crystal  case  method  remark  result
amorphous InGaZnO4 of low density (4.75 g/cm³)  O atom (bonded to 1 In and 3 Zn; 3.02 Å from the defect) at an O vacancy holding one H (charge -1; as H on metal; the missing O was bonded to 1 Ga and 2 Zn; nearest metals Ga at 1.8 Å, Zn at 2.3 Å, Zn at 2.7 Å, In at 3.1 Å and Ga at 3.8 Å)  r2SCAN  not checked against measurements; a learned potential made the glass; metals trap two of the electrons, and in HSE06 such forms are almost never as stable as charge +1; without the cell's charged background, about 0.2 eV higher per unit of positive charge; with the core hole its sign may differ  O 1s binding energy shift in the initial-state approximation, relative to the O mean in the pristine film 0.36 eV; initial-state ΔBE(O 1s) vs. the same atom without the defect 0.33 eV
methylated amorphous SiO2 (a model of SiOCH), with 2.8 Si-CH3 and 1.4 OH per nm²  reaction EtSH → SEt* + H* (by S-H scission, opening one of the surface's Si-O bonds; EtSH = ethanethiol), 1.45 nm² cell, gas at 10 Pa  transition-state theory on optB88-vdW//r2SCAN+rVV10  r2SCAN+rVV10 missed its lab check on sticking probabilities; one patch of a glass that a learned potential made; the slab may have a lower form  Arrhenius parameter Ea for the rate constant from the adsorbed state at 250 °C 1.51 eV; base-10 logarithm of the unimolecular rate constant from the adsorbed state in s⁻¹ at 250 °C -3.4; log10(k_rev/s⁻¹) at 250 °C 3.2; log10 of the one-way (forward) rate per site in s⁻¹ at 250 °C, with no reverse reaction -8.6